DFT results

r²SCAN gives Sr3Pt3Zn (No. 63) an absorption of a small sphere in water (400 to 700 nm) of 24 μm²/μm³ and an absorption of a small sphere in water (700 to 1350 nm) of 8.8 μm²/μm³.
r²SCAN gives CaGa2Al (No. 62) an absorption of a small sphere in water (400 to 700 nm) of 9.8 μm²/μm³ and an absorption of a small sphere in water (700 to 1350 nm) of 4.8 μm²/μm³.
r²SCAN predicts that Zr2NiP (Amm2) has an absorption of a small sphere in water (400 to 700 nm) of 15 μm²/μm³ and an absorption of a small sphere in water (700 to 1350 nm) of 5.5 μm²/μm³.
r2SCAN+rVV10 predicts that Sb4Te2Se (No. 166) has an absorption of a small sphere in water (400 to 700 nm) of 7.1 μm²/μm³ and an absorption of a small sphere in water (700 to 1350 nm) of 1.7 μm²/μm³.
r²SCAN gives NdBe13 (No. 226) an absorption of a small sphere in water (400 to 700 nm) of 15 μm²/μm³ and an absorption of a small sphere in water (700 to 1350 nm) of 8.3 μm²/μm³.
r²SCAN gives Ba2Pt6ZnSn (C2/m) an absorption of a small sphere in water (400 to 700 nm) of 15 μm²/μm³ and an absorption of a small sphere in water (700 to 1350 nm) of 5.2 μm²/μm³.
r²SCAN gives NbVCrMn (F-43m) an absorption of a small sphere in water (400 to 700 nm) of 8.7 μm²/μm³ and an absorption of a small sphere in water (700 to 1350 nm) of 4.2 μm²/μm³.
r²SCAN gives MgRhCuAu (No. 216) an absorption of a small sphere in water (400 to 700 nm) of 19 μm²/μm³ and an absorption of a small sphere in water (700 to 1350 nm) of 5.2 μm²/μm³.
r²SCAN gives Zr3Cu6Ga5 (No. 71) an absorption of a small sphere in water (400 to 700 nm) of 16 μm²/μm³ and an absorption of a small sphere in water (700 to 1350 nm) of 5.6 μm²/μm³.
r²SCAN predicts that Hf2NbZn (No. 123) has an absorption of a small sphere in water (400 to 700 nm) of 14 μm²/μm³ and an absorption of a small sphere in water (700 to 1350 nm) of 6.1 μm²/μm³.
r2SCAN+rVV10 predicts that La3TiBi5 (No. 193) has an absorption of a small sphere in water (400 to 700 nm) of 13 μm²/μm³ and an absorption of a small sphere in water (700 to 1350 nm) of 4.7 μm²/μm³.
r²SCAN gives Sc2HfAg (P4/mmm) an absorption of a small sphere in water (400 to 700 nm) of 21 μm²/μm³ and an absorption of a small sphere in water (700 to 1350 nm) of 5.1 μm²/μm³.
r2SCAN+rVV10 gives NaTa2Te4 (No. 12) an absorption of a small sphere in water (400 to 700 nm) of 10 μm²/μm³ and an absorption of a small sphere in water (700 to 1350 nm) of 5.3 μm²/μm³.
r²SCAN gives SrNi2Ga9 (No. 191) an absorption of a small sphere in water (400 to 700 nm) of 10 μm²/μm³ and an absorption of a small sphere in water (700 to 1350 nm) of 3.0 μm²/μm³.
r²SCAN gives Ag2InGa (No. 160) an absorption of a small sphere in water (400 to 700 nm) of 8.4 μm²/μm³ and an absorption of a small sphere in water (700 to 1350 nm) of 2.2 μm²/μm³.
r²SCAN predicts that Sr2Ni5Ge4 (No. 12) has an absorption of a small sphere in water (400 to 700 nm) of 25 μm²/μm³ and an absorption of a small sphere in water (700 to 1350 nm) of 6.7 μm²/μm³.